Simulation summary

When GeTc2V [Fm-3m] is calculated with r²SCAN+rVV10, the shear modulus is 115 GPa and the E is 303 GPa. When Al2Li2Ni3 [I4/mmm] is calculated with r²SCAN, the shear modulus is 35.5 GPa and the E is 85.2 GPa.